Calculations on a Re-for-Y substitution (ReY) in AlB2-type yttrium diboride (P6/mmm) (1 in every 18 substituted) with HSE06 hybrid DFT yield a density of states within about 0.4 eV of the Fermi energy of 0.218 states/eV per atom. Calculations on an Y-for-Mg substitution (YMg) in MgCdZnO3 (C2/m) (1 in every 6 substituted) with r2SCAN meta-GGA yield a ΔE_sub of -1.29 eV.